Relaxed structures from a DFT study of the gas-phase insertion PtCl2(CO)2 + SiHCl → Pt(SiHCl2)Cl(CO)2

They can include metastable forms and fragments. Learned potentials proposed many of the starting structures.

The reactants' complex (2 C, 3 Cl, 1 H, 2 O, 1 Pt and 1 Si atoms, singlet), relaxed in ωB97X-D3(BJ):
10
pbc="F F F"
Pt 0.704 -0.341 0.255
C -0.42 -1.282 -0.995
O -1.023 -1.888 -1.728
C 2.096 0.022 -0.967
O 2.948 0.25 -1.671
Cl 2.104 0.6 1.803
Cl -0.859 -0.773 1.924
Si -1.915 1.325 1.287
H -0.65 1.611 0.453
Cl -2.986 0.477 -0.361
